thermal ALD of Ru on Ru(0001) from Ru(Me-amd)2(CO)2, then chd, doses: 10 Pa for 2 s then 100 Pa for 10 s, with 5 s purges, Me-amd: N,N'-dimethylacetamidinate, chd: 1,3-cyclohexadiene; a mean-field microkinetic model on RPBE//rev-vdW-DF2 (worse than guessing on published processes) (remark: this model missed its lab check; the model has no sink for the precursor's carbon, so any that stays limits growth; no growth of Ru, with solid C favoured; that may be false, as this functional puts deposition too far uphill); net Ru deposition per ALD cycle at 200 °C: 0.00 atoms/nm²; net Ru deposition per ALD cycle at 300 °C: 0.00 atoms/nm²; net Ru deposition per ALD cycle at 400 °C: 0.00 atoms/nm²